Calculated properties

Within r²SCAN, a-C:H (36% H) containing one added Sn atom (total cell charge 0, mean over cells of the lowest-energy site) (remark: this method missed its lab check; the glass is a bond-switching model) is found to have a first-neighbour distance of the Sn atom of 2.19 Å.
Substitutional Sn on the Zn site at a mixed-type threading dislocation with b = a + c in ZnO in P6_3mc (b = (1/3)⟨11-23⟩, u = [0001], gliding on (1-100), lowest-energy core of those found, linear defect density 1/(10.4 Å)) was studied in r²SCAN, where its shortest bond length of Sn at the dislocation core in the +2 charge state equals 2.00 Å, its Löwdin Q(Sn), core site, charge state +2 equals 1.56 e, its core-centre distance of the minimum-energy site, charge +2 equals 1.0 Å and its excess Voronoi cell volume in the defect-free core at its preferred segregation site (charge state +2) equals -8.4 %.